Task: estimate the DFT (LDA) result for trigonal TlGaAlP3 (space group P3m1) (on the lattice of InGaAlP3).
Answer: calculated VBM–CBM gap 0.4 eV

Q: What does DFT-HSE06 give for tetragonal YScIn2N4 (space group P4/mmm) (+3.6% biaxial strain in the (001) plane)?
A: The calculated VBM–CBM gap is 0.4 eV.

Q: What does rVV10 give for monoclinic TiSn3Se8 (space group P2/m) (+2.4% uniaxial strain along [100])?
A: The electronic density of states near the Fermi level (within about 0.4 eV) is 0.368 states/eV per atom, the strain energy is 3.492 meV per atom and the axial stress under uniaxial loading (tensile positive) is 1.794 GPa.

Task: estimate the LDA (VWN) result for AgSn (space group Pmma).
Answer: electronic density of states near the Fermi level (within about 0.2 eV) 0.318 states/eV per atom and average electron speed at the Fermi level 10.78 10⁵ m/s